Computed values

[MACE-MPA-0 (machine-learned potential)] TaSbO5 in P2/m: volume = 13 Å³ per atom
[PBE+D3(BJ)] NbW2MoSe8 in Pmm2, -3.6% uniaxial strain along [001]: volume = 20 Å³ per atom
[DFT-r2SCAN] Cu2InAlO4 in C2/m: volume = 12 Å³ per atom
[DFT-PBE] AlB5N6 in P3m1: volume = 7 Å³ per atom
[CHGNet 0.3.0 (machine-learned potential)] CdAs2 in I4122, +2% biaxial strain in the (001) plane: volume = 27 Å³ per atom
[DFT-PBE] B4SbAs2P in P-42m: volume = 14 Å³ per atom
[MACE-MPA-0 (machine-learned potential)] Ag2PdSn in Pmm2: volume = 18 Å³ per atom
[Stillinger-Weber (force field)] Hg2ZnS2Se in Cm: volume = 24 Å³ per atom